DFT results

HSE06-D3(BJ) on r2SCAN+rVV10 geometries predicts that a lone C atom on monolayer h-BN (free-standing) with an SW (5-7-7-5) defect (the relaxed defect's two sides differ, and one is called the upper, at its deepest site) (remark: bonds of the sheet break open; new bonds form within the sheet; the atom heals the defect; a lower state that displaces an atom of the sheet isn't counted) has a total spin magnetic moment of 2 μB and a calculated E_g at Γ (72-atom periodic sheet) of 2.81 eV.